First-principles data

Compound & Space group & System & Method & Remark & Result \\
\hline
In3Al2N2P3 & R3m & (11-20) surface, 3.8 Å film & HSE12 & - & ionization energy 6.39 eV \\
Y$_2$PtPd$_3$In$_2$ & P3m1, trigonal & cadmium-for-indium substitution (next to 6 Pd), 1 out of 8 & N12 & - & density of states within about 0.4 eV of the Fermi level 0.546 states/eV per atom \\
CdI2-type SiS$_2$ & P$\bar{3}$m1, trigonal & iridium-for-silicon substitution, 1 out of 9 & r2SCAN+D3(BJ) & doubtful & lattice constant c 5.732 Å; change in volume per atom -0.059 % \\
TlSe-type InGaTe$_2$ & I4/mcm, tetragonal & iodine-for-tellurium substitution, 1 out of 16 & LDA & - & calculated gap between filled and empty levels 0.000 eV \\
MgCN$_2$ (110) & I$\bar{4}$2d, tetragonal & 6.3 Å slab & HSE06 & - & calculated smallest direct gap 5.668 eV \\
Pd2In3 & P-3m1 & (11-20) surface, 9.1 Å film & WC & doubtful: it includes the strain energy of another functional's geometry & surface energy 0.99 J/m2 \\
In$_2$AlAs$_2$Sb (100) & I$\bar{4}$m2, tetragonal & 4.3 Å slab & r2SCAN+SOC & doubtful: it includes the strain energy of another functional's geometry & surface energy 0.48 J/m2 \\
AuSn$_2$Sb (10$\bar{1}$0) & R$\bar{3}$m, rhombohedral & 7.3 Å slab & HSEsol & doubtful & density of states within about 0.2 eV of the Fermi level 0.262 states/eV per atom \\
Pd4SeS7 & R3 & - & TPSS & - & density of states within about 0.4 eV of the Fermi level 0.589 states/eV per atom \\
Mg$_2$Ga (0001) & P6$_3$/mmc, hexagonal & 14.4 Å slab & MS2 & - & density of states within about 0.2 eV of the Fermi level 0.370 states/eV per atom \\
FeTa$_2$S$_6$ & Cm, monoclinic & - & vdW-DF-cx & - & energy of formation -1.11 eV/atom \\
WCr$_2$ & - & film with its surfaces parallel to the (10$\bar{1}$0) planes, around 8 angstroms thick, outermost chromium swapped out for molybdenum & HISS & - & calculated band gap 0.00 eV \\
Rb$_3$NaW$_2$O$_8$ & P$\bar{3}$m1, trigonal & molybdenum-for-tungsten substitution, 1 out of 6 & r2SCAN & - & lattice constant a 6.145 Å; lattice constant c 7.901 Å; mean distance from the doped site to its 4 nearest neighbours 1.770 Å; change in volume per atom -0.138 % \\
rhombohedral CrCl$_3$ & - & 2D sheet, thickness 1 layer & r2SCAN+rVV10 & - & ionization energy 7.42 eV \\
RhPt & - & film with its surfaces parallel to the (10$\bar{1}$1) planes, slab thickness ca. 9 Å, Miller indices {533} in the underlying cubic lattice, Co substitution at the outermost Pt positions & PBEsol & - & calculated band gap 0.00 eV \\
Ta$_4$FePt & P4/mcc, tetragonal & - & PBEsol & - & volume 16.3 Å³/atom \\
BaCa2MgSe4 & Cmcm & - & r2SCAN & - & lattice constant a 4.280 Å; lattice constant b 14.43 Å; lattice constant c 14.65 Å \\
LiCrSe$_2$ & R$\bar{3}$m, rhombohedral & - & r2SCAN+rVV10 & - & volume 18.3 Å³/atom \\
SrCaRhGa & R3m, rhombohedral & - & PBEsol & - & lowest optical phonon at the zone centre (negative if imaginary) 81.39 cm⁻¹ \\
Mg$_2$Ta$_2$Ir$_3$ & R$\bar{3}$m, rhombohedral & platinum-for-iridium substitution (11-fold site), 1 out of 12 & r2SCAN-L & doubtful: it includes the strain energy of another functional's geometry & substitution energy 0.04 eV \\
Mg$_2$CdZn$_2$Te$_5$ & I$\bar{4}$m2, tetragonal & - & HSE06 & - & calculated band gap 2.24 eV \\
Mg$_2$La$_3$Pt$_2$AuIn & Amm2, orthorhombic & - & MACE-MPA-0 (machine-learned potential) & - & lowest optical phonon at the zone centre (negative if imaginary) 57.36 cm⁻¹ \\
In$_5$N$_2$P$_2$Sb & I$\bar{4}$m2, tetragonal & - & r2SCAN & - & calculated band gap 0.00 eV \\
Ag$_3$GaAl$_2$ (010) & Pmmn, orthorhombic & 17.5 Å slab & HSE06 & - & calculated band gap 0.00 eV \\
Cs4RhO4 & I4/m & F substituting for O, 1 in 16 & optPBE-vdW & not the ground state; doubtful & net spin moment of the cell 2.999 μB; largest spin moment on one atom 1.550 μB \\
Ga$_2$Al$_3$N$_5$ & R3m, rhombohedral & zinc-for-aluminum substitution (site 1 of 3), 1 out of 21 & PBEsol & doubtful: the moment doesn't fit the electron count, so bands are partly filled on this k-mesh & net spin moment of the cell 0.537 μB; largest spin moment on one atom 0.072 μB \\
SrSbS$_2$I (010) & P2$_1$/m, monoclinic & 10.5 Å slab & SevenNet-0 (machine-learned potential) & - & surface energy 0.12 J/m2 \\
Hf$_6$PdGa$_2$ & P$\bar{6}$2m, hexagonal & neutral vacant gallium site, 27-site supercell, all Δμ = 0 relative to the elemental phases & HSE06 & doubtful: it includes the strain energy of another functional's geometry & defect formation energy 3.49 eV \\
Hf2FeCu & Fm-3m & (110) surface, 4.5 Å film & r2SCAN+rVV10 & - & work function 4.03 eV \\
Zn$_2$Al$_3$ & P$\bar{3}$m1, trigonal & - & PBEsol & - & density of states within about 0.4 eV of the Fermi level 0.367 states/eV per atom \\
Ba$_2$In$_2$O$_5$ (001) & C2/m, monoclinic & 11.9 Å slab & PBEsol & - & surface energy 0.98 J/m2 \\
MgCdZn$_2$S$_4$ & I$\bar{4}$2m, tetragonal & chlorine-for-sulfur substitution, 1 out of 20 & mBEEF & doubtful: it includes the strain energy of another functional's geometry & substitution energy 1.48 eV \\